DFT results

Compound  Space group  Case  Method  Median phonon mean free path for heat conduction [nm]  Median phonon group velocity (heat-carrying modes) [km/s]  Median τph (heat carriers) [ps]
CrGeS3  P2_1/m, monoclinic  temp. 300 K  r2SCAN+rVV10  41  3.0  12
Pb2O3  R-3  at 300 K  r2SCAN+rVV10  37  1.7  19
V3AsTe3  P6_3/m, hexagonal  temp. 600 K  r2SCAN  29  2.2  12
Cs4Mg3H10  Cmce  at 300 K  r2SCAN  42  1.8  28